First-principles data

r²SCAN+rVV10 predicts that an O atom (in C4H13HfN2O; bonded to H and Hf; accepting an H bond from O) of the adsorbed product of the step O-Hf(NMe2)3* + H2O → O-Hf(NMe2)2(OH)* + HNMe2 (earlier: Hf(NMe2)4 binds at O-H and loses NMe2 as HNMe2) on hydroxylated hexagonal La2O3(0001) (10.0 OH/nm²) (surface coverage 0.83 nm⁻²) (remark: one of several forms of this termination; the surface is metastable, as it has a lower form; the product may have lower forms) has an oxygen–hydrogen bond length of 0.96 angstrom, an oxygen–hafnium bond length of 2.08 angstrom, a r(H···A) as hydrogen-bond acceptor from O–H of 1.99 angstrom and a Δz above the uppermost heavy atom of the adsorbate-free surface of 2.2 angstrom. RPBE//rev-vdW-DF2 gives the reaction ZrCpCl* → Zr(Cp)* + Cl* on Al-terminated D023-ZrAl3(110) an energy barrier for the surface reaction from the adsorbed initial state of 0.46 eV. DFT (r2SCAN) predicts that interstitial O near the interface of amorphous SiO2 on amorphous InGaZnO4 (model 2) (5.2 Å into the amorphous InGaZnO4 from interface 2, bonded to 1 O at charge +2, bonded to 1 Si + 2 Zn at charge -2) (remark: one site in one model; a metastable level in HSE06; the glass itself may hold the carrier; the defect moves or rebonds away from this site; its depth differs with its charge; the same calculation in HSE06 missed its lab check) has an ε(0/-1) − E_VBM, a-InGaZnO4 of 0.79 eV. harmonic transition-state theory on rev-vdW-DF2 predicts that the surface reaction Ir(CH2CHCH2)3_ads → Ir(CH2CHCH2)2(CH2CHCH)_ads + H_ads on single-crystal Ir(111) (remark: this method missed its lab check on barriers) has a base-10 logarithm of the forward reaction rate constant in s⁻¹ at 200 °C of 10.6, a base-10 logarithm of the forward reaction rate constant in s⁻¹ at 300 °C of 10.9, a base-10 logarithm of the forward reaction rate constant in s⁻¹ at 400 °C of 11.1 and a log10 kb (s⁻¹ per site, unit coverages) at 300 °C of -12.5. rev-vdW-DF2 gives SiHI on Si-precovered (14.4 Si/nm²) Ru/Si-terminated CsCl-type RuSi(110) (supercell area of 0.97 nm²) (remark: the surface itself rearranges) a shortest Si-Si bond length at the adsorbate/surface interface of 2.32 angstrom, an internal Si-H bond length of the adsorbate of 1.50 angstrom and an internal Si-I bond length of the adsorbate of 2.49 angstrom. r²SCAN on r²SCAN+rVV10 geometries gives a C atom (in CO; bonded to O, and to 3 Ti of the surface) of reacted Mo(CO)6 (split into C4MoO4 (on Ti), C (on Ti), O (on Ti) and CO (on Ti)) on clean Ti(0001) surface (surface coverage 0.84 nm⁻²) (remark: other products may be lower) a Bader charge on C in the ground state of -0.66 e, a final-state partial charge on C from Bader analysis, including the charge of the core hole of -0.91 e and a gain in QTAIM electron population of the adsorbate due to the core hole (exaggerates the charge transfer) of 0.94. r²SCAN+rVV10 gives the band of the bend of CH bonded to two C and two W (mixed with the bend of CH bonded to two C and W; C-C stretch of CH bonded to two C and W; the 2nd highest in wavenumber of 5 such; one mode per cell) at the reacting site after the step RuCp2 → Ru(C5H5)* + C5H5* on clean W(110) surface (1.1 nm² surface cell) (remark: the product may have lower forms) a relative contribution of the named vibration to the band of 45 %. DFT (r2SCAN) gives Ru in Fm-3m (under negative hydrostatic pressure) (remark: run without spin, though a magnetic state lies lower at the highest stress; past the first instability in r2SCAN) a stored elastic energy at 4% mean normal strain of 172.3 meV per atom, a stored elastic energy at 6% mean normal strain of 361.3 meV per atom, a stored elastic energy at 8% mean normal strain of 598.3 meV per atom, a stored elastic energy at 10% mean normal strain of 871.1 meV per atom, a stored elastic energy at 12% mean normal strain of 1169.3 meV per atom and a stored elastic energy at 14% mean normal strain of 1484.9 meV per atom. r²SCAN on HSE06 geometries predicts that a defect pair of a Ti-for-Al substitution and a Ge-for-Al substitution (Ti_Al–Ge_Al) in wurtzite AlN (charge +1, spin 1/2, about Cs symmetry, nucleus: Ge with 4 N at 1.86 to 1.89 Å, part of the defect, 3.24 Å from the atom with the most spin) has a ⁷³Ge quadrupolar coupling constant of 10.1 MHz and a N↑ − N↓ in the atom's Voronoi cell of 0.016 electrons. optB88-vdW on rev-vdW-DF2 geometries predicts that an ordered monolayer of the silanetriol C6H7F9O3Si (O-H* + R-Si(OH)3 → O-Si(OH)2R* + H2O, R = 1H,1H,2H,2H-perfluorohexyl) on (0001) surface of β-Si3N4 with OH and NH coverages of 6.0 and 6.0 nm⁻² (2 molecules/nm², 1 per cell) (remark: not checked against measurements; the silanes aren't cross-linked; the uncoated surface has a lower, rebuilt form) has an average reaction energy per adsorbate (uncoated surface and gas as reference, negative = favourable) of -1.44 eV. rev-vdW-DF2 gives an ordered monolayer of the alcohol C4H10O (R-OH → RO* + H*, R = butyl, H* on a surface anion) on bare m-ZrO2(001) surface (3.73 molecules/nm², 1 per cell) a total number of gauche linkages in the tails of 0 per cell, an average number of bonds to the surface of 2 per molecule and a bond length ⟨r(O_mol–Zr_surf)⟩ of 2.17 angstrom. RPBE//rev-vdW-DF2 predicts that SiH2Cl2(ads) → SiHCl2(ads) + H(ads) on WSi2(112) (tetragonal, Si termination, O precoverage 12.9 nm⁻²) (supercell area of 1.24 nm²) (remark: not checked against measurements; the surface itself rearranges; may include a further rebuilding of the surface) has a reaction energy with each species adsorbed separately of -0.04 eV.